Task: estimate the rev-vdW-DF2 result for molybdenum at the iridium position in Ir3Nb (#221) (1/24 substitution).
Answer: density of states within about 0.4 eV of the Fermi energy 0.492 states/eV per atom

Q: What does PBEsol give for Ag substituting for Co in Co3Si (P63/mmc) (1 in 18)?
A: The density of states within about 0.4 eV of the Fermi energy is 1.354 states/eV per atom.

Task: estimate the rVV10 result for a neutral Te vacancy (site 2 of 4) in TiMo3Te8 (Cm) (24-atom cell).
Answer: density of states within about 0.4 eV of the Fermi energy 0.621 states/eV per atom

Task: estimate the HSE06 result for the neutral zirconium self-interstitial in Al3CuNiPdZr3 (#174) (27-atom supercell).
Answer: density of states within about 0.4 eV of the Fermi energy 0.416 states/eV per atom

Q: What does r2SCAN+D3(BJ)-ATM give for a neutral P vacancy in Mo2AsP (P-6m2) (36-atom cell)?
A: The density of states within about 0.4 eV of the Fermi energy is 0.526 states/eV per atom.

Q: What does PBEsol give for Pd3Si (#82)?
A: The density of states within about 0.4 eV of the Fermi energy is 0.426 states/eV per atom, the G_Hill is 38.49 GPa, the VRH Young's modulus is 108.5 GPa, the elastic stiffness constant C11 is 228.0 GPa, the elastic stiffness constant C12 is 201.5 GPa and the elastic stiffness constant C13 is 169.1 GPa.

Q: What does HSE06 give for gallium at the germanium position (9-fold site) in Ge6Y5 (#65) (8.33% Ga doping) (remark: doubtful: the cells may differ in a second way, such as a distortion that only some of them made, so their differences needn't come from the stated change)?
A: The density of states within about 0.4 eV of the Fermi energy is 0.342 states/eV per atom.

Q: What does r²SCAN give for Pt2Al (Fm-3m)?
A: The density of states within about 0.4 eV of the Fermi energy is 0.282 states/eV per atom.

Task: estimate the MS1 result for a neutral Zn vacancy in Pt2NiZn (P4/mmm) (32-atom cell).
Answer: density of states within about 0.4 eV of the Fermi energy 0.612 states/eV per atom, spin polarisation near the Fermi level -28.92 %, total magnetic moment per cell 10.71 μB and largest local magnetic moment (spin contribution) 1.040 μB

Q: What does PBEsol give for a neutral Ru vacancy (8-fold site) in Ru2CoNi2Al3 (R3m) (32-atom cell)?
A: The density of states within about 0.4 eV of the Fermi energy is 0.782 states/eV per atom, the spin polarisation near the Fermi level is -37.64 %, the total magnetic moment per cell is 8.838 μB and the largest local magnetic moment (spin contribution) is 1.622 μB.

Q: What does HSE12s give for Mg3TiRh4 (P4/mmm)?
A: The density of states within about 0.4 eV of the Fermi energy is 0.311 states/eV per atom.

Task: estimate the r²SCAN result for a neutral palladium-on-cobalt antisite defect in CoNiPdSi6 (#156) (36-atom supercell).
Answer: density of states within about 0.4 eV of the Fermi energy 0.207 states/eV per atom

Task: estimate the r²SCAN result for Mg3Ir2ZnSi2 (P3m1).
Answer: density of states within about 0.4 eV of the Fermi energy 0.247 states/eV per atom

Task: estimate the HSE06 result for Ga substituting for Cu in infinite-layer SrCuO2 (P4/mmm) (1 in 8).
Answer: density of states within about 0.4 eV of the Fermi energy 0.125 states/eV per atom

Task: estimate the rMS-RPBEl result for the neutral nitrogen self-interstitial in Hf5N6Y (#12) (36-atom supercell).
Answer: density of states within about 0.4 eV of the Fermi energy 0.228 states/eV per atom

Q: What does rev-vdW-DF2 give for vanadium at the tungsten position in S4TaW (#187) (1/4 substitution)?
A: The density of states within about 0.4 eV of the Fermi energy is 0.477 states/eV per atom.

Task: estimate the BEEF-vdW result for Fe substituting for Co in Co2Al3Si (Fd-3m) (1 in 8).
Answer: density of states within about 0.4 eV of the Fermi energy 0.348 states/eV per atom

Q: What does r2SCAN+D3(BJ) give for a neutral C vacancy (site 2 of 3) in Ti3Nb2Al2C3 (R3m) (40-atom cell)?
A: The density of states within about 0.4 eV of the Fermi energy is 0.388 states/eV per atom.

Q: What does r²SCAN give for a neutral antimony vacancy in GaGeSb (#164) (24-atom supercell)?
A: The density of states within about 0.4 eV of the Fermi energy is 0.136 states/eV per atom.

Task: estimate the MS-B86bl result for IrRh5V2 (#38).
Answer: density of states within about 0.4 eV of the Fermi energy 0.625 states/eV per atom

Q: What does BEEF-vdW give for a neutral platinum vacancy (site 1 of 2) in K3O4Pt2 (#63) (36-atom supercell)?
A: The density of states within about 0.4 eV of the Fermi energy is 0.625 states/eV per atom.

Task: estimate the HSE06 result for a neutral Mn-on-Mo antisite in TaNbMoMn (F-43m) (32-atom cell).
Answer: density of states within about 0.4 eV of the Fermi energy 0.583 states/eV per atom

Q: What does MS-PBEl give for L12 FePd3?
A: The density of states within about 0.4 eV of the Fermi energy is 0.783 states/eV per atom, the spin polarisation near the Fermi level is -43.72 % and the largest local magnetic moment (spin contribution) is 3.426 μB.
In the lab, FePd3 (Pm-3m) shows an ordered moment of 2.73 μB (Cu3Au type, for Fe, 300 K, neutron diffraction and magnetization).

Q: What does rMS-RPBEl give for Nb4SiZn (#124)?
A: The density of states within about 0.4 eV of the Fermi energy is 0.702 states/eV per atom.